Crystal & Symmetry & System & Functional & Remark & Result \\
\hline
amorphous indium-zinc oxide (1:1 In:Zn) & - & Zn atom (bonded to 4 O; 3.43 Å from the defect) at an O vacancy (charge 0; the missing O was bonded to 3 In and 1 Zn; nearest metals Zn at 1.8 Å, In at 2.0 Å, In at 2.5 Å, In at 2.7 Å and Zn at 2.8 Å) & r2SCAN & not checked against measurements; a learned potential made the glass; with the core hole its sign may differ & initial-state zinc 1s core-electron binding energy minus its mean value in the film without defects 0.30 eV; initial-state Zn 1s core-level binding energy shift relative to the same atom in the defect-free structure -0.04 eV \\
diffusion of the Mo vacancy along the coincidence interface of tetragonal MoSi2(110) with β-Si3N4(0001) & - & matched at 3:1 surface cells, rotated by 29.9°, Si3N4 strained by 3.1% and 2.8% & r2SCAN & this method missed its lab check; an idealized interface & defect segregation energy with respect to bulk MoSi2 (negative = bound) -2.14 eV \\
BH(a) → B(a) + H(a) dissociation step on the Ru(10-11) facet & - & - & rev-vdW-DF2 & this method missed its lab check & intrinsic activation energy of the surface step, from the adsorbed reactant 0.09 eV \\
a-Si3N4 surface bearing 4.3 NH2 groups and 4.3 NH groups per nm² & - & reaction Mo(C6H6)2 → Mo(C6H6)* + C6H6, 1.16 nm² cell & optB88-vdW//r²SCAN+rVV10 & r2SCAN+rVV10 missed its lab check on barriers; a lower path may exist; a structure isn't fully relaxed; its edge-sharing tetrahedra may be unusually reactive; one patch of a glass that a learned potential made; the saddle may be that of another motion; the slab has a lower form & apparent activation energy relative to the separated reactants 1.02 eV \\
aqueous cleavage of the In-O bond of In(OH)2(H2O)-OSi(OH)3 (a cluster model of a silicate of In) by acid hydrolysis with H3O⁺ & - & 3 further explicit waters, etchant at 1 mol/L, hydrolysis & r²SCAN-D4/SMD//B3LYP-D4 & this method missed its lab check; the metal has fewer neighbors than in many solids, so may react far more easily than its film; the metal may hold too few waters; ωB97M-V's barriers on metals are below measured ones; forms with a further bridge, which can be much lower, were left out & activation free energy at 25 °C (largest rise from the reactants or any earlier minimum) 39.7 kJ/mol; log10 of the pseudo-first-order Eyring rate constant per bond in s⁻¹ at 25 °C and 1 mol/L etchant 5.8 \\
Rh(211) surface reaction cyclo[C(CO)CHCHCHCH](ad) → cyclo[CCHCHCHCH](ad) + CO(ad) & - & - & rev-vdW-DF2 & - & C···C distance in the TS, breaking bond 1.75 Å; magnitude of the imaginary frequency at the transition state in the rigid-slab approximation 351 cm⁻¹; net atomic Bader charges summed over the adsorbate in the transition state -0.38 e; zero-point energy correction to the forward activation energy -0.06 eV \\
one Pd atom on free-standing graphene with a divacancy whose 4 rim atoms are replaced by N and O in turn & - & - & rev-vdW-DF2 on r²SCAN+rVV10 geometries & not checked against measurements; may not be converged; a trap on the path costs more to leave; leaving the opening costs more & ΔE‡ for passage through the sheet, relative to the landing site 0.23 eV \\
amorphous SiO2 with an amorphous HfO2 overlayer & - & Si atom (bonded to 3 O at 1.65 to 1.68 Å; 1.6 Å from the defect's centre; 3.3 Å into the amorphous SiO2 from the interface) at an O vacancy (charge -1; spin moment 1 μB; 3.1 Å into the amorphous SiO2 from the interface) in a stack & r²SCAN ΔSCF on HSE06 geometries & atoms' shifts narrowly missed their lab check; one small model of the interface; the mean of any spin-split line; the frozen core made Si's shifts 12% too large in test molecules & Si 2p BE shift vs. the same atom without the defect -2.55 eV \\
amorphous indium gallium zinc oxide with an atomic ratio of In:Ga:Zn = 1:3:6 & - & O atom (bonded to 1 In and 3 Zn; 3.40 Å from the defect) at an O vacancy (charge +2; the missing O was bonded to 2 In, 1 Ga and 1 Zn; nearest metals In at 2.0 Å, Zn at 2.2 Å, Ga at 2.3 Å, In at 2.7 Å and Zn at 3.3 Å) & r2SCAN & such values missed their lab check; a learned potential made the glass; includes a lasting rearrangement of the glass & ¹⁷O quadrupole coupling constant (C_Q) -2.10 MHz; ηQ 0.49 \\
gas-phase reaction HfCpCl3 + B(OH)(OSiH3)2 → Hf(OB(OSiH3)2)Cl3 + CpH & - & second reactant: a molecular model of boron's hydroxyl; surface modeled: silica & ωB97M-V//ωB97X-D3(BJ) & not checked against measurements; another of the model's groups binds in the highest saddle, which may lie too low; part of the path wasn't followed, so the barrier may be higher & activation enthalpy at 298 K relative to the separated reactants on the singlet surface 71.9 kJ/mol \\
aluminum nitride & No. 186 & indium on the aluminum sublattice at a threading mixed dislocation with b = 1/3⟨11-23⟩, Burgers vector 1/3⟨11-23⟩, line along [0001], glide plane (1-100), lowest core structure found, one defect per 10.0 Å of line & r2SCAN & this method missed its lab check in Si; may not be converged with the cell's size & defect–dislocation binding energy for q = 0, positive for attraction 1.53 eV \\
dimerized Si(100) (2×1) with a monolayer of H, one on each dimer atom & - & surface Si atom (bonded to 3 Si, and to Si of the adsorbate; 0.1 Å above the adsorbate-free surface's top heavy atom) beside the adsorbed product of the step Si-H* + SiMe3(NMe2) → Si-SiMe3* + HNMe2, coverage 0.85 per nm² & PBEsol ΔSCF on r²SCAN+rVV10 geometries & its lab check passed, but had no case like this; the product may have lower forms & binding energy Eb of the silicon 2p3/2 level with respect to the vacuum level of the surface without adsorbates (calibrated to one measured line) 103.94 eV; silicon 2p3/2 core-electron binding energy shift (ΔCEBE) from the same level in the substrate -0.05 eV \\